Calculated properties

CuAuC8N6 (space group Cm) by r2SCAN+D4 (remark: doubtful: it includes the strain energy of another functional's geometry) => energy of mixing from CuC4N3 and AuC4N3 in the Ima2 structure 27.02 meV/atom